First-principles data

Calculations on gaseous Y(OAc)3⁻ (doublet, anion of: tris(acetato)yttrium) with ωB97X-D3(BJ) (remark: the ion is at best metastable) yield a shortest Y-O distance (center to ligand) of 2.335 Å, a longest Y-O distance (center to ligand) of 2.376 Å, a smallest O-Y-O angle of 56 degrees and a largest O-Y-O angle of 162 degrees.